Calculated properties

## N2OSi2, O knock-on, sinoite phase, lattice parameters c < b < a, knock-on atom bound to 2 Si, supercell of 200 atoms at 0 K, launched with 10.9 eV in the [0.34 -0.12 -1] direction, 70° from head-on toward a bonded neighbour, N atom 3.4 Å ahead and 0.9 Å off the launch line, single run
r2SCAN molecular dynamics results
d_min(O–Si) reached in the cell: 1.54 angstrom
d_min(Si–Si) reached in the cell: 2.45 angstrom